First-principles data

Within BEEF-vdW, ordered AgBr₁.₅Cl₀.₅ (space group Pm) (remark: doubtful: it relaxed to a cell whose proportions differ from the given one's by over 8%) is found to have a volume of 31 Å³/atom.
LiNbO₂ (space group P6₃/mmc) was studied in hybrid DFT (HSE06), where its theoretical band gap equals 2.4 eV.
Within BEEF-vdW, FeMn₃PtNi₄ (space group Imm2) (remark: not the ground state; doubtful: it includes the strain energy of another functional's geometry) is found to have a formation energy of 0.0 eV/atom.
In₆P₃SbAs₂ (space group C2/m) was studied in GAM (remark: doubtful: the cell and its end members may not have kept one structure), where its energy of mixing from In2PSb and In2PAs in the C2/m structure equals 7.156 meV/atom.